DFT (r2SCAN) gives a (001)-oriented slab of Y4Ga2N (about 15 Å thick (on the ordered crystal's own axes), with In for the outermost Y) (remark: doubtful) a N(E) within ~0.2 eV of EF of 0.349 states/eV per atom.
PET-OMAD-S (machine-learned potential) predicts that the (1 0 0) surface plane of CdBiS2Cl in C2/m (12.7 Å film) has a γ_surf of 0.43 J m-2.
DFT (r2SCAN) gives Rh(Ga) (2-fold site) in FeGa3 in P42/mnm (1 in 24) (remark: doubtful: it includes the strain energy of another functional's geometry) a substitution energy E_sub of 1.14 eV.
SCAN gives boron-site zinc in AlBNP in P3m1 (1 in 9) (remark: doubtful: the moment doesn't fit the electron count, so bands are partly filled on this k-mesh) a calculated maximum gap around the Fermi energy of 1.160 eV and a calculated HOMO-LUMO energy gap ΔEHL of 0.000 eV.
r2SCAN+SOC gives the (1 1 0) surface plane of PtGaAl4 in I41/amd (4.2 Å film) a calculated electronic band gap of 0.00 eV.
DFT (r2SCAN) predicts that the (11-20) surface of RuNi in P3m1 (7.9 Å film) has a N(E) within ~0.2 eV of EF of 1.580 states/eV per atom.
hybrid DFT (HSE06) predicts that the (1 1 0) surface plane of RuIr4 in I4/m (17.1 Å film) (remark: doubtful: it includes the strain energy of another functional's geometry) has a γ_surf of 3.66 J m-2.
hybrid DFT (HSE06) gives Sr2ZnO2I2 in C2/m a lattice parameter a of 11.69 angstrom, a b lattice parameter of 4.186 angstrom and a c-axis lattice parameter of 8.557 angstrom.
DFT (r2SCAN) gives the (1 0 0) surface plane of Ni2HfGe2 in P4/nmm (5.6 Å film) a mean NN distance of 2.399 angstrom, a vertical distance between the film's topmost and bottommost nuclei of 4.693 angstrom and a separation of the closest pair of atoms of 2.245 angstrom.
SevenNet-l3i5 (machine-learned potential) gives Ta(Mo)× in ordered TaW0.5Mo0.5N2 in P3m1 (32-atom cell, from the pure elements) an energy of formation of -1.68 eV.
hybrid DFT (HSE06) predicts that chalcostibite CuSbS2 in Pnma has a calculated maximum gap around the Fermi energy of 1.669 eV and a calculated HOMO-LUMO energy gap ΔEHL of 1.669 eV. Experimentally, it has a band gap of 1.5 eV (approximate).
hybrid DFT (HSE06) gives Zn(Cd) in Cd2MnSbO6 in C2/m (1 in 8) (remark: not the ground state) a calculated maximum gap around the Fermi energy of 2.765 eV, a calculated HOMO-LUMO energy gap ΔEHL of 2.765 eV, a total spin magnetic moment of the cell of 16 Bohr magnetons and a highest spin moment of any atom of 3.517 Bohr magnetons.
DFT (LDA) predicts that a neutral Zn-on-Zr antisite in ZrMoZn4 in F-43m (24-atom cell, from the pure elements) (remark: doubtful: it includes the strain energy of another functional's geometry) has an energy of formation of 3.10 eV.
hybrid DFT (HSE06) predicts that Sn substituting for Ge in Hf3Ta2Ge3 in P63/mcm (1 in 12) has a N(E) within ~0.4 eV of EF of 0.414 states/eV per atom.
hybrid DFT (HSE06) gives the (110) surface of Zr5RuFe4 in P4/mmm (6.7 Å film) a magnetization M of 0.59 μ_B/atom.
DFT (PBEsol) predicts that LaGaTeS in Pm has an electron band mass of 0.80 m_e.